Computed values

Calculations on MgHfZnGa [Pmmm] (+2.25% biaxial strain in the (010) plane) with GGA-PBEsol (remark: without LO-TO splitting) yield a highest Γ-point phonon frequency of 285 cm⁻¹.

Calculations on SnMoTe4 [Cm] with rVV10 yield a DOS within ~0.2 eV of E_F of 0.633 states/eV per atom, an isotropic shear modulus μ (Hill approximation) of 12.57 GPa, an E_Hill of 33.78 GPa, a Poisson's ratio (Voigt–Reuss–Hill average) of 0.344, a v_L (polycrystal) of 2.818 km s⁻¹ and a transverse acoustic velocity v_T in polycrystalline form of 1.375 km s⁻¹.

With HSE, we obtain for stannite Cu2CdSiTe4 [I-42m] a calculated bandgap energy of 1.32 eV.

With r2SCAN0, we obtain for Pb7SnSe8 [No. 123] (remark: doubtful: the k-mesh, or the interpolation on it, may be too coarse) a calculated E_g (direct) of 1.157 eV.

With GGA-PBEsol, we obtain for Ca3TaN3 [Cmcm] (remark: without LO-TO splitting) a highest Γ-point phonon frequency of 795 cm⁻¹.

Calculations on TlInSeCl6 [No. 82] (ε_[001] = -1.6%, uniaxial) with DFT-LDA yield an average volume per atom of 23.9 Å³/atom.

Calculations on MgZnCd2Te4 [Cm] (-3% biaxial strain in the (010) plane) with PET-MAD-S 1.6 (machine-learned potential) yield an average volume per atom of 31.9 Å³/atom.

When Ta0.5Nb0.5 (alloy, Im-3m) is measured, the Debye temperature is 261 K. Calculations on ordered Ta0.5Nb0.5 [No. 227] with PET-OMAD-S (machine-learned potential) yield a v_L (polycrystal) of 3.836 km s⁻¹, a transverse acoustic velocity v_T in polycrystalline form of 1.298 km s⁻¹ and a Θ_D (elastic) of 168.9 K.

With PET-OMat-S (machine-learned potential), we obtain for CsKAg2ZrS4 [P2] (+1.2% biaxial strain in the (010) plane) a strain energy per atom of 1.166 meV atom⁻¹ and an average in-plane stress (tensile positive) of 0.521 GPa.

Calculations on Zn2Ga3AlO8 [No. 166] (ε_biax = +3% in the (0001) plane) with r²SCAN yield a calculated bandgap energy of 3.14 eV.

Calculations on MoPt [No. 38] with PBEsol+DMFT yield a maximum PM-phase persistent d-shell moment of 0.123 μ_B, an instantaneous d-shell moment (maximum over sites) of 1.781 μ_B and a mass enhancement factor of 1.096.

Calculations on ordered In0.5Ga0.5As [No. 26] with DFT-LDA yield a heat of formation of -0.25 eV per atom.

Calculations on LaLu3O6 [No. 146] with vdW-DF-C09 (remark: doubtful: it includes the strain energy of another functional's geometry) yield a heat of formation of -3.76 eV per atom.

Calculations on Hf2CuGa [No. 38] with DFT-LDA (remark: doubtful: it includes the strain energy of another functional's geometry) yield a heat of formation of -0.32 eV per atom.

Calculations on BaMgO2 [No. 123] with vdW-DF2 (remark: doubtful: the cell and its end members may not have kept one structure) yield an enthalpy of mixing ΔH_mix from the Fm-3m end members MgO and BaO of 615.2 meV atom⁻¹.

With DFT-LDA, we obtain for Ti2CO [P-3m1] (on the lattice of Ti2CN) a DOS within ~0.4 eV of E_F of 0.459 states/eV per atom.